DFT results

Zr$_2$AlSn in P2$_1$/m, no. 11 by r2SCAN meta-GGA -> Re(ε) at 633 nm 4.6, ε″(633 nm) 18
SbN2Se2 in C2/m by r²SCAN+rVV10 -> Re(ε) at 633 nm 7.8, ε″(633 nm) 3.5
Sc$_3$PtIn$_2$ in Cmmm, no. 65 by r2SCAN meta-GGA -> Re(ε) at 633 nm 1.6, ε″(633 nm) 18
La$_2$Rh$_3$ZnSn$_4$ in P$\bar{4}$m2, no. 115 by r2SCAN meta-GGA -> Re(ε) at 633 nm -3.6, ε″(633 nm) 13
Hf$_5$Ru$_4$Al in P4/mmm, no. 123 by r2SCAN meta-GGA -> Re(ε) at 633 nm 8.3, ε″(633 nm) 24
Sr$_3$Au$_2$Al$_4$ in C2/m, no. 12 by r2SCAN meta-GGA -> Re(ε) at 633 nm -6.0, ε″(633 nm) 15
BaNiGa$_6$ in P4/mmm, no. 123 by r2SCAN meta-GGA -> Re(ε) at 633 nm -0.64, ε″(633 nm) 19
Pt2TbSi in Pnma by r2SCAN meta-GGA -> Re(ε) at 633 nm 6.7, ε″(633 nm) 21
La2IrPtZn4 in Amm2 by r2SCAN meta-GGA -> Re(ε) at 633 nm 1.8, ε″(633 nm) 18
V$_4$Al$_{41}$ in F$\bar{4}$3m, no. 216 by r2SCAN meta-GGA -> Re(ε) at 633 nm -11, ε″(633 nm) 45
SrAl$_2$Sn$_2$ in I4/mmm, no. 139 by r2SCAN meta-GGA -> Re(ε) at 633 nm 9.9, ε″(633 nm) 21
Ca3IrIn3Ge2 in P-62m by r2SCAN meta-GGA -> Re(ε) at 633 nm 6.1, ε″(633 nm) 20
YTaPd$_6$ in P4/mmm, no. 123 by r2SCAN meta-GGA -> Re(ε) at 633 nm 22, ε″(633 nm) 37
ErPdTl in P-62m by r2SCAN meta-GGA -> Re(ε) at 633 nm 3.3, ε″(633 nm) 19
Ti4VBi2 in I4/mcm by r2SCAN meta-GGA -> Re(ε) at 633 nm 6.4, ε″(633 nm) 26
Y$_8$PdTe$_4$Se$_3$ in R$\bar{3}$m, no. 166 by r²SCAN+rVV10 -> Re(ε) at 633 nm 0.31, ε″(633 nm) 6.3
Nd2Zn15Ge2 in R-3m by r2SCAN meta-GGA -> Re(ε) at 633 nm -1.4, ε″(633 nm) 29
Ni$_3$Bi$_2$ in Ibam, no. 72 by r2SCAN meta-GGA -> Re(ε) at 633 nm -1.4, ε″(633 nm) 16
Nb$_4$InC$_2$N in P$\bar{6}$m2, no. 187 by r2SCAN meta-GGA -> Re(ε) at 633 nm 5.3, ε″(633 nm) 21
Sc$_5$P$_3$ in P6$_3$/mcm, no. 193 by r2SCAN meta-GGA -> Re(ε) at 633 nm 0.39, ε″(633 nm) 11
La$_3$Si$_4$ in Cmcm, no. 63 by r2SCAN meta-GGA -> Re(ε) at 633 nm 3.3, ε″(633 nm) 23
Ba$_2$Au$_5$Ga$_4$ in Fmmm, no. 69 by r2SCAN meta-GGA -> Re(ε) at 633 nm -7.2, ε″(633 nm) 16
Mg$_2$AgAl$_3$ in P6$_3$/mmc, no. 194 by r2SCAN meta-GGA -> Re(ε) at 633 nm -25, ε″(633 nm) 30
LaScCu2As4 in P4mm by r2SCAN meta-GGA -> Re(ε) at 633 nm 5.1, ε″(633 nm) 14